reaction CCHCCH2O* + O* → CCHCCHO* + OH* on the Ru(10-11) surface / harmonic transition-state theory on optB88-vdW//rev-vdW-DF2 (remark: the same calculation in rev-vdW-DF2 missed its lab check on barriers) / log10 of the forward rate constant in s⁻¹ (200 °C, per site at unit coverages): -2.4 / log10 of the forward rate constant in s⁻¹ (300 °C, per site at unit coverages): 0.4 / log10 of the forward rate constant in s⁻¹ (400 °C, per site at unit coverages): 2.3 / log10 of the backward rate constant in s⁻¹ (300 °C, per site at unit coverages): 1.0
reaction MoCp2(NH)* + H* → MoCp(NH)* + CpH* on Mo/N-terminated β-Mo2N(001) / harmonic transition-state theory on r²SCAN+rVV10//rev-vdW-DF2 (remark: the same calculation in rev-vdW-DF2 missed its lab check on barriers; the program warned about an electronic state; a lower path, on which other bonds change too, may exist) / log10 of the forward rate constant in s⁻¹ (200 °C, per site at unit coverages): -2.2 / log10 of the forward rate constant in s⁻¹ (300 °C, per site at unit coverages): 0.6 / log10 of the forward rate constant in s⁻¹ (400 °C, per site at unit coverages): 2.6